First-principles data

Formula & System & Functional & Remark & Lower limit of log10 of the uptake rate on Mo(110) over that on AlN (400 °C) & Lower limit of log10 of the uptake rate on Mo(110) over that on AlN (550 °C) & Upper limit of log10 of the uptake rate on Mo(110) over that on AlN (400 °C) & Upper limit of log10 of the uptake rate on Mo(110) over that on AlN (550 °C) \\
\hline
Mo(110) (bare) vs. AlN(0001) (top Al atoms: 75% NH2, 25% NH3) & initial uptake of MoCl5 after the inhibitor acetylacetone (enol) (100 Pa; a full layer wherever it stays), precursor at 10 Pa & transition-state theory on r2SCAN+rVV10 (no better than guessing on published processes) & this method missed its lab check on sticking probabilities; first steps on ideal surfaces, not a film's selectivity; the limits are for a further step that takes 1 s or no time; this approach missed its lab check on selectivity; uptake on AlN may be too low; uptake on Mo(110) is rough & -2.9 & -4.8 & 3.6 & 3.2 \\